crystal; symmetry; system; functional; remark; result
SiH2I on the Si-terminated RhSi(011) surface (MnP type, axes b < a < c) with a precoverage of 12.6 Si per nm²; -; surface cell area 1.58 nm²; RPBE//rev-vdW-DF2; "the same calculation in rev-vdW-DF2 missed its lab check on clean surfaces; the search may have missed a lower arrangement of the layer"; "E_f [SiH4(g)/HI(g)/H2(g) reference] -0.89 eV; adsorption energy relative to that on the clean surface (positive = destabilized) 0.57 eV"
PH3 adsorbed on bare Si(111), with adatoms and rest atoms (2×2); -; coverage 0.65 per nm², intact; HSE06-D3//r2SCAN+rVV10; "the same calculation in r2SCAN+rVV10 missed its lab check; the gap nearly closes, so it's sensitive to the cell and method"; ΔE_ads (negative means binding) -0.83 eV
hydroxylated β-Ga2O3(010), with 5.8 terminal OH and 5.8 bridging OH per nm²; -; "reaction O-SnMe(NMe2)2* + H2O → O-SnMe(NMe2)(OH)* + HNMe2 (co-reactant's ligand exchange; following O-H* + SnMe(NMe2)3 → O-SnMe(NMe2)2* + HNMe2; the grafted Sn is bonded to one O and one OH of the surface), 1.37 nm² cell"; transition-state theory on rev-vdW-DF2//r2SCAN+rVV10; "r2SCAN+rVV10 missed its lab check on barriers; a higher saddle may lie on the way; the barrier may be largely the molecule's release from another site"; "log10 of the reaction rate per free site in s⁻¹ from the gas at 1 Torr and 100 °C 1.3; log10 of the reaction rate per free site in s⁻¹ from the gas at 1 Torr and 200 °C 1.3; log10 of the reaction rate per free site in s⁻¹ from the gas at 1 Torr and 300 °C 1.4; log10 of the reaction rate per free site in s⁻¹ from the gas at 1 Torr and 400 °C 1.4; lg(k/s⁻¹), adsorbed state → TS, at 100 °C 4.3; lg(k/s⁻¹), adsorbed state → TS, at 200 °C 6.0"
Al–F bond cleavage in surface-bound Al(N(CH3)2)2F, giving adsorbed Al(N(CH3)2)2 and adsorbed F, on Al-terminated D023 ZrAl3(110); -; -; rev-vdW-DF2; -; "Al-F bond length in the transition state (breaking bond) 3.25 Å; imaginary frequency of the transition state (magnitude, rigid slab) 68 cm-1; net charge on the adsorbate at the saddle point (Bader partitioning) -1.61 e; ΔZPE‡ (forward) -0.02 eV"
cubic Y2O3; Ia-3; Al–Ge complex (Al_Y–Ge_Y), charge 0, spin 1/2, on the Y site with 6 O at a mean 2.28 Å and the Y site with 6 O at a mean 2.28 Å, about C1 symmetry, nucleus: Y with 6 O at 2.25 to 2.37 Å, 3.79 Å from the atom with the most spin; r2SCAN on HSE06 geometries; "this charge is never the stable one; the isotropic part lacks core polarization"; "isotropic part of the ⁸⁹Y hyperfine tensor -7.93 MHz; ⁸⁹Y uniaxial hyperfine constant (A∥ − a_iso)/2 -0.86 MHz"
SiH2CH3 on Si-terminated CoSi2(111) with 3.6 preadsorbed CO per nm²; -; surface cell area 1.12 nm²; rev-vdW-DF2; -; "total net Bader charge summed over the adsorbate atoms -0.05 e; ΔΦ_ads -0.46 eV; highest adsorbate normal-mode frequency (harmonic approximation) 3034 cm-1"
antipolar Pbca phase of HfO2 with 6.25% Sn substitution on the cation sublattice; -; epitaxial constraint: polar phase (111), biaxial strain +2%, orientation of lowest energy for this phase, 1 SQS, Hf30Sn2O64; DFT-LDA; not checked against measurements; "short lattice constant of the pseudocubic cell 5.005 Å; intermediate edge length of the pseudocubic cell 5.040 Å; largest pseudocubic lattice parameter 5.221 Å"
a-In–Ga–Zn–O with cation ratio In:Ga:Zn = 1:1:4; -; O atom (neighbours Ga at 1.88 Å (which has 4 O), Zn at 2.00 Å (4 O), In at 2.21 Å (6 O), Zn at 2.35 Å (4 O)), defect-free quenched configuration #6, spectral broadening 1 eV, measured ZnO peak used as the energy calibration standard; LAK with a full core hole on r2SCAN geometries; "not checked against measurements; a learned potential made the glass"; "maximum cross-section σ_max of the 1st of 3 O K-edge absorption peaks 1.32 Mb; O K-edge absorption cross section at the 2nd of 3 peaks 0.62 Mb; O K-edge absorption cross section at the 3rd of 3 peaks 0.42 Mb"
β-Si3N4; P63/m; Hf on Si's site next to Si on N's site, charge -2, spin 1/2, on the N site with 3 Si at a mean 1.74 Å, about C1 symmetry, nucleus: N with 3 Si at 1.70 to 1.83 Å, 2.73 Å from the atom with the most spin; r2SCAN on HSE06 geometries; in a test radical the isotropic part was over 25% off the all-electron value; "isotropic hyperfine parameter A_iso of ¹⁴N 3.18 MHz; ¹⁴N anisotropic hyperfine constant b (A∥ = a + 2b) 1.49 MHz"
4H-SiC; P63mc; Be on Si's site next to Be on Si's site, 4H polytype, charge -1, spin 1/2, on the hexagonal site of Si and the hexagonal site of Si, about C1 symmetry, nucleus: Si with 4 C at 1.87 to 1.89 Å, 1.87 Å from the atom with the most spin; DD-PBE0 on HSE06 geometries; the isotropic part lacks core polarization; "²⁹Si isotropic hyperfine coupling constant 20.2 MHz; axial spin-dipolar term b of the ²⁹Si A-tensor (A∥ = a_iso + 2b) 0.49 MHz"
monoclinic ZrO2; -; Ir substituting for Zr (Ir_Zr), charge -2, spin 1/2, about C1 symmetry, nucleus: Zr with 7 O at 2.05 to 2.34 Å, 3.63 Å from the atom with the most spin; HSE06 hybrid DFT; "hardly checked against measurements for such a metal; this charge is never the stable one; the isotropic part lacks core polarization"; b(⁹¹Zr) (axial hf coupling, A∥ = a + 2b) -1.39 MHz
W; Im-3m; ordered alloy formed by replacing 1 out of every 16 W atoms with Os, charge-neutral W15Os cell with Pm-3m symmetry, uniaxial tensile loading along [100], all other stress components relaxed to zero; RPBE; -; "true stress in tension at 13.8% strain 23.6 GPa; true stress in tension at 15% strain 22.6 GPa"
hexagonal La2O3; P-3m1; Hf–vacancy complex (Hf_La–V_La), -2 charge state, on the oxygen site with 4 lanthanum neighbors between 2.37 and 2.45 Å; r2SCAN meta-GGA; -; "net Bader charge of one lanthanum atom located 3.1 Å from the centre of the defect 2.08 e; average partial charge from Bader analysis of 2 oxygen atoms 3.5 Å away from the defect center -1.40 e; net Bader charge of one lanthanum atom located 3.6 Å from the centre of the defect 2.07 e; net Bader charge of one oxygen atom located 3.8 Å from the centre of the defect -1.41 e; net Bader charge of one oxygen atom located 3.9 Å from the centre of the defect -1.34 e; net Bader charge of one oxygen atom located 4.0 Å from the centre of the defect -1.43 e"
(001)-oriented polar orthorhombic HfO2 (space group Pca2_1) between short-circuited (110)-oriented tungsten electrodes; -; 8 cation planes thick, bcc W strained to fit the film, abrupt single-domain model, polarization counted from cubic fluorite, with 1 O removed for each outermost cation at its top interface, at the top electrode; PBEsol with a finer k-mesh on r2SCAN+rVV10 geometries; "the same calculation in r2SCAN+rVV10 missed its lab check; includes any change in the interface's bonding"; n-type SBH difference between polarization states (away from minus toward the electrode) 0.88 eV
monoclinic HfO2; -; W–H complex (W_Hf–H_i), spin state with total moment 2 μB for defect charge -1 and 1 μB for defect charge -2, metastable form of the defect at charge -2; DD-r2SCAN; -; "transition level ε(1-/2-) measured from the VBM 6.16 eV; transition level ε(1-/2-) measured down from the CBM 0.42 eV"
Al3Cu2; P-3m1; off-center C on the Cu site; RPBE; "not checked against measurements; a lower pair with a displaced host atom isn't counted; may depend on the cell's size"; defect formation energy relative to the lowest-energy C site at the Cu-rich limit where a native defect becomes spontaneous 0.03 eV
low-cristobalite SiO2(101) (single-silanol coverage: 4.9 nm⁻²); -; "band of the O-H stretch of weakly hydrogen-bonded OH bonded to Si (the lower in wavenumber of 2 such; 4 modes per cell) at the reacting site after the step O-SiMe3* + BCl3 → O-BCl2* + SiMe3Cl (earlier: SiMe3(NMe2) binds at O-H and loses NMe2 as HNMe2), cell area 1.6 nm²"; DFT (PBEsol); the product may have lower forms; mean internuclear distance r of the bonds taking part in the stretch 0.979 Å
CH3CH2OH* → CH3CH2O* + H* on Mo(110) precovered with 5.3 I/nm²; -; surface cell area 1.12 nm²; harmonic transition-state theory on RPBE//rev-vdW-DF2; "the layer rearranges into a higher form than its reference, and a lower one may exist; any barrier to entering the layer is left out"; log10 of the reactive sticking probability at 300 °C, assuming no blocking by the layer -9.2
reaction ScCp2* + AlH3Cl* → ScHCp2* + AlH2Cl* on Al/Sc-terminated Al3Sc(111); -; -; harmonic transition-state theory on optB88-vdW//rev-vdW-DF2; "the same calculation in rev-vdW-DF2 missed its lab check on barriers; an adsorbate's ring lies on the surface, and has nearly left its metal; only an estimate, as no saddle converged"; log10 of the reverse rate coefficient in s⁻¹ per surface site at 300 °C, for unit coverages of the reacting species 8.4
Ge; -; Cd on a lattice site (Cd_Ge), at the measured lattice, charge 0, spin 1, about C3v symmetry, nucleus: Ge with 3 Ge at 2.43 Å and 1 Cd at 2.51 Å, 4.17 Å from the atom with the most spin; HSE06 hybrid DFT; "probably depends on the cell's size; sensitive to the k-mesh; rough, as it's sensitive to the k-mesh; the isotropic part lacks core polarization"; "smallest-magnitude principal value of the ⁷³Ge hyperfine tensor 4.01 MHz; ⁷³Ge principal hyperfine coupling constant of intermediate magnitude 4.01 MHz; ⁷³Ge A-tensor eigenvalue of largest magnitude 4.56 MHz"
Pca2₁ ZrO2 with 6.25% La on cation sites and 3.12% H on anion sites; -; zero stress, single Zr30La2O62H2 SQS, homogeneous polarization switching via Pbcm, O ions crossing the cation planes; r2SCAN+rVV10; not checked against measurements; "switching barrier Eb 125.4 meV per formula unit; energy of the switched state referenced to the as-built state, dopants staying on the same sites 0.0 meV per formula unit; Ps = ΔP/2 along the c axis 65.1 μC/cm²"
bare MgO (100) substrate; -; "C atom (bonded to 3 H and C; one of 6 alike) of intact adsorbed SiH2(NHtBu)2, surface coverage 0.71 nm⁻²"; r2SCAN+rVV10; -; "length of the shortest carbon–hydrogen bond 1.09 Å; length of the longest carbon–hydrogen bond 1.10 Å; internuclear distance of the carbon-carbon bond 1.53 Å; height relative to the topmost heavy atom of the surface before adsorption 3.4 Å"
ordered inverse spinel SnZn2O4; P4122; La substituting for Sn (La_Sn); r2SCAN meta-GGA; this charge state isn't settled; "r_min(La–O), charge state q = +1 2.27 Å; La dopant offset from the lattice site at q = +1 0.43 Å"
AlTa2C; P63/mmc; B at a vacancy trap on the C sublattice, B coordinated by 6 Ta; r2SCAN meta-GGA; -; "minimum B-Ta distance 2.20 Å; B–vacancy distance (vacancy on the nearest ideal C site) 0.00 Å"